Calculated properties

| Formula | Symmetry | System | Functional | ²⁷Al quadrupolar coupling constant [MHz] | net spin within the atom's Voronoi cell [electrons] |
|---|---|---|---|---|---|
| wurtzite AlN | P63mc | Pt on Al's site, charge 0, spin 3/2, about C3v symmetry, nucleus: Al with 4 N at 1.88 to 1.89 Å, 3.14 Å from the atom with the most spin, mean of 3 alike | r²SCAN on HSE06 geometries | 2.35 | 0.008 |
| α-Al2O3 | R-3c | Ca on Al's site next to Ca on Al's site, charge -1, spin 1/2, about C1 symmetry, nucleus: Al with 6 O at 1.85 to 1.98 Å, 2.76 Å from the atom with the most spin | DD-PBE0 on HSE06 geometries | -2.64 | -0.005 |